First-principles data

H16N4O12P4 (Cmce, no. 64) by diffusion Monte Carlo on cohesion (with LDA's fixed nodes, against r²SCAN+rVV10) -> DMC correction to E_coh 0.00 eV/atom